Computed values

When the etch step (*Si)SiCl3 + *Si-Cl → *Si-*Si + SiCl4(g), where the two that stay were already bonded before the step (SiCl4 leaving, with a neighbour's Cl; once the site has reacted with 2 HCl) on (2×1) Si(100) with Cl on every dimer atom, one each (cell area 1.18 nm²) is calculated with HSE06-D3(BJ)//r²SCAN+rVV10 (remark: r2SCAN+rVV10 missed its lab check on barriers; includes the strain of a crowded layer), the barrier height is 1.56 eV and the energy barrier of the back reaction from the adsorbed products is 0.74 eV.

When hydrogen incorporated on the germanium sublattice (H(Ge)) in ordered Ge0.25Si0.75 (space group P-4m2) (ordered phase of the alloy) is calculated with DFT-r2SCAN (remark: may be far off, from a poor partition), the hydrogen Bader net charge at a total defect charge of 0 is -0.69 e and the hydrogen Bader net charge at a total defect charge of -1 is -0.69 e.

When the reaction Si-O + HF → Si-F + H-O of one molecule with one Si-O bond in organosilicate glass (SiCOH) with CH3/Si = 1 (Si22C22O33H66 model) (cleavage of one 1.63 Å bond chosen for a low-lying product, between an attacked Si bonded to 3 O and 1 C and a leaving O bridging 2 Si at an angle of 135°) is calculated with r²SCAN+rVV10 (remark: barely checked against measurements; the glass is a bond-switching model; probably about 0.2 eV too low, to judge by coupled cluster on molecules), the TS energy (relative to the isolated molecule and bare glass) is 0.65 eV and the activation energy relative to the molecule's lowest-energy state next to the bond is 0.92 eV.

When gaseous Se(iPr) (name: isopropylselenium) is calculated with ωB97M-V//ωB97X-D3(BJ) (remark: not checked against measurements), the ionisation energy (vertical) is 8.59 eV, the ionization energy (adiabatic) is 8.53 eV, the vertical electron affinity is 1.75 eV, the electron affinity E(optimized neutral) − E(optimized anion) is 1.81 eV and the anion VDE is 1.83 eV.

When oxygen vacancy near the a-Al2O3/a-In3GaZn2O8 interface (1.3 Å into the amorphous In3GaZn2O8 from interface 1, total charge 0, reaction: the O vacancy + H2 → 2 H on its cations) is calculated with r²SCAN + harmonic transition-state theory (remark: one path at one site in one model; only H's modes are counted, with one too many at the saddle; no tunnelling; not checked against measurements), the forward-rate isotope ratio, H over D, at T = 125 °C is 2.3, the forward-rate isotope ratio, H over D, at T = 400 °C is 1.8, the kinetic isotope effect on the reverse rate constant, k_H/k_D, at 125 °C is 1.4 and the kinetic isotope effect on the reverse rate constant, k_H/k_D, at 400 °C is 1.1.

We ran transition-state theory on HSE06-D3(BJ)//r²SCAN+rVV10 on the reaction N-H* + WF6 → N-WF5* + HF at a full inhibitor layer of acetic acid (bound by AcOH + NH2* → C2H3O2* + NH3; 4.3 per nm²) on a-Si3N4 with an areal density of 4.3 per nm² for NH2 and 4.3 per nm² for NH (supercell area 1.16 nm², p_gas = 10 Pa) (remark: not checked against measurements; its edge-sharing tetrahedra may be unusually reactive; one patch of a glass that a learned potential made; the slab has a lower form; with estimated vibrations) and found that its common logarithm of the net per-site reaction rate in s⁻¹ at 250 °C, competition from other reactions ignored is -7.7, its common logarithm of the net per-site reaction rate in s⁻¹ at 400 °C, competition from other reactions ignored is -6.1 and its common logarithm of the net per-site reaction rate in s⁻¹ at 550 °C, competition from other reactions ignored is -5.0.

We ran optB88-vdW//rev-vdW-DF2 on surface decomposition of RuH2(PF3)3* to RuH(PF3)3* + H* on the Al termination of RuAl(100) (remark: the same calculation in rev-vdW-DF2 missed its lab check) and found that its forward barrier E_a,fwd, referenced to the adsorbed reactant is 0.18 eV.

When antimony incorporated on the aluminum sublattice (Sb(Al)) in 2H-AlN (charge state q = 0) is calculated with DFT-HSE06, the Sb self-force constant along the softest principal axis is 19.5 eV/Å², the intermediate principal value of the onsite force-constant tensor Φ_ii of the antimony atom is 20.3 eV/Å² and the maximum principal value of the onsite force-constant tensor Φ_ii of the antimony atom is 20.3 eV/Å².

We ran transition-state theory on optB88-vdW//r²SCAN+rVV10 on the reaction C3H9Si* + H2 → C3H10Si + H* at a full inhibitor layer of chlorotrimethylsilane (bound by SiMe3Cl → SiC3H9* + Cl*; 2.2 per nm²) on bare TiN(100) (1.78 nm² cell, gas at 10 Pa) (remark: r2SCAN+rVV10 missed its lab check on layers' densities and losses) and found that its log10(k_rev/s⁻¹) at 250 °C is 4.3, its Arrhenius activation energy for desorption of the gaseous product at 250 °C is 0.89 eV, its lg(k_des/s⁻¹) for gaseous product desorption, T = 250 °C is 8.6 and its log10 of the reactive sticking probability at 250 °C is -9.5.

We ran HSE06-D3(BJ)//r²SCAN+rVV10 on the reaction InBr2* + F* + HBr(g) → InBr3* + HF(g) at a top In atom (originally bonded to 3 O and 3 F) on fluorinated In2O3(111) surface of the bixbyite phase at a F coverage of 3.4 nm⁻² (cell area 1.78 nm²) (remark: not checked against measurements; a state may be metastable) and found that its energy change on ligand uptake is -0.68 eV.

When the germanium-boron pair (Ge(Si)–B(Si)) in α-quartz SiO2 (charge -1, atom: O with 1 B at 1.49 Å and 1 Ge at 1.71 Å, 1.5 Å from the defect) is calculated with DFT-r2SCAN, the ground-state Bader charge of O is -1.38 e and the Δq_Bader(O) relative to the pristine bulk is 0.25 e.

When the reaction SiHOH* → OH* + SiH* on Mo/Si-terminated tetragonal MoSi2(110) is calculated with rev-vdW-DF2 (remark: not checked against measurements), the reaction energy E_rxn, non-interacting separate adsorbates is 0.17 eV.

We ran LAK on r²SCAN geometries on a Ga atom (bonded to 4 O; 2.92 Å from the defect) at interstitial H (charge -1; as a hydroxyl; nearest metals Ga at 2.5 Å, Ga at 2.5 Å, Ga at 2.8 Å, Ga at 2.9 Å and In at 3.0 Å) in amorphous-phase InGaZnO4 (remark: such values missed their lab check; a learned potential made the glass; metals trap two of the electrons, and in HSE06 such forms are almost never as stable as charge +1; includes a lasting rearrangement of the glass; the sign means little, as η is near 1) and found that its C_Q(⁷¹Ga) is 13.2 MHz.

We ran transition-state theory on r²SCAN+rVV10 on the reaction O-H* + Si(nPr)(OMe)3 → O-Si(nPr)(OMe)2* + MeOH (Si(nPr)(OMe)3 = trimethoxy(propyl)silane) on amorphous Ta2O5 with 4.7 OH per 100 Å² of surface (supercell area 1.27 nm², p_gas = 10 Pa) (remark: this method missed its lab check on sticking probabilities; one patch of a glass that a learned potential made; other bonds change too; the saddle may be that of another motion; the slab has a lower form) and found that its log10(k_rev/s⁻¹) at 250 °C is -2.7.

When tetrakis(dimethylamido)hafnium adsorbed on a full inhibitor layer of pyridine (bound by pyridine → C5H4N* + ½ H2; 4.7 per nm²), less one molecule per cell, on clean W(110) surface (supercell area 1.48 nm², p_gas = 10 Pa) is calculated with transition-state theory on rev-vdW-DF2//r²SCAN+rVV10 (remark: not checked against measurements; with estimated vibrations), the log10 of the fractional coverage of physisorbed or chemisorbed intact molecules in equilibrium with the gas at 250 °C, not counting reactions is -7.3.

When an O atom (bonded to 1 H at 0.96 Å and 2 Hf at 2.12 to 2.18 Å; 1.2 Å into the amorphous HfO2 from the interface) in a stack of non-crystalline HfO2 on top of a single MoS2 monolayer is calculated with PBEsol ΔSCF on HSE06+D3(BJ) geometries (remark: atoms' shifts narrowly missed their lab check; one small model of the interface), the O 1s core-level shift with respect to the mean binding energy in the a-HfO2 interior is 1.41 eV, the initial-state O 1s core-level shift with respect to the average line position inside the a-HfO2 is 0.78 eV and the O 1s final-state shift vs. the mean BE inside the a-HfO2 layer is 0.63 eV.